Crystal  Symmetry  Theory  E_inv (r2SCAN, negative for inverted bands) [eV]
Y2GeCl2  R-3m, #166  r2SCAN with spin-orbit coupling  0.79
HgGeSe  P2_1/m, #11  r2SCAN with spin-orbit coupling  0.20
Ta2CaN3  P6_3/mcm, #193  r2SCAN with spin-orbit coupling  -0.65
AlMoB MAB phase  Cmcm, #63  r2SCAN with spin-orbit coupling  -0.32